First-principles data

surface reaction SiH2OC(CH3)(CHC(CH3)(O))(ads) → acac(ads) + SiH2(ads) on NiSi2(111) with Si termination, acac: acetylacetonate / harmonic transition-state theory on rev-vdW-DF2 (remark: this method missed its lab check on barriers) / log10 of the forward rate coefficient in s⁻¹ at 200 °C 3.0 / log10 of the forward rate coefficient in s⁻¹ at 300 °C 5.1 / log10 of the forward rate coefficient in s⁻¹ at 400 °C 6.5 / common logarithm of the rate constant of the back reaction in s⁻¹ per site, at 300 °C and unit coverages 8.4
unpassivated silicon (100) in the p(2×2) tilted-dimer structure, surface Si atom (bonded to 3 Si, and to O of the adsorbate; 0.4 Å below the adsorbate-free surface's top heavy atom) beside intact adsorbed acetone, adsorbed at a surface density of 0.85 × 10¹⁴ per cm² / PBEsol ΔSCF on r²SCAN+rVV10 geometries / EB(Si 2p3/2) (adsorbate-free surface E_vac = 0, calibrated to one experimental line) 104.68 eV / Si 2p3/2 BE shift from the substrate signal 0.34 eV
amorphous mixed oxide of indium, gallium and zinc in the atomic proportions 1:3:2, Ga atom (with a share of the trapped electrons; neighbours O at 1.85, 1.88 and 1.98 Å; nearest metal Ga at 2.40 Å; 5.26 Å from the defect) at interstitial H (charge -1; as a hydroxyl; nearest metals Zn at 2.6 Å, In at 2.6 Å, In at 2.7 Å, Ga at 3.0 Å and Ga at 3.1 Å) / HSE06 on r²SCAN geometries (remark: such values missed their lab check; a learned potential made the glass; metals trap two of the electrons, and in HSE06 such forms are almost never as stable as charge +1) / ⁷¹Ga quadrupole coupling C_Q (eQV_zz/h) -24.4 MHz / η (EFG) 0.78
the gas-phase protolysis Ru(C2H5)Cp(CO)2 + HI → RuCpI(CO)2 + C2H6 / PW6B95-D3(BJ)//ωB97X-D3(BJ) (remark: the same calculation in ωB97M-V missed its lab check on transition metals' reaction enthalpies) / molar reaction enthalpy ΔrH at T = 298 K -149.9 kJ/mol